Calculated properties

Within DFT (PBE), NaNiSe₂ [C2/c] (+1% biaxial strain in the (001) plane) is found to have a DOS within ~0.2 eV of EF of 0.801 states/eV per atom, a strain energy Es of 0.768 meV/atom and a direction-averaged in-plane stress σip (positive for tension) of 0.503 GPa.